* HfZrS₄ in #12: r²SCAN+rVV10 m_e* 0.52 m0
* Cs₂AcPu₂O₇ in #1: DFT-r2SCAN m_e* 15.00 m0
* AgZnF3 in R-3: DFT-r2SCAN m_e* 0.48 m0
* CaTe₂O₅ in #60: DFT-r2SCAN m_e* 1.00 m0
* Cs₃Na₂NpCl₉ in #164: r²SCAN+rVV10 m_e* 11.00 m0
* Rb3Ag2SrF9 in C2/m: DFT-r2SCAN m_e* 4.40 m0
* LiBe₂AlSe₄ in #121: DFT-r2SCAN m_e* 0.42 m0
* C₂₈H₂₄O₄S₄ in #2: r²SCAN+rVV10 m_e* 5.80 m0